1. AgCs<sub>2</sub>F<sub>6</sub>Rh (Fm-3m): r2SCAN (remark: without LO-TO splitting) maximum zone-center phonon frequency (no LO-TO splitting) 491 cm^-1
2. Ag<sub>2</sub>CdSSnTe<sub>3</sub> (Cm), uniaxial strain ∥ [010]: -1%: PET-OMat-S (machine-learned potential) atomic volume 32 A^3/atom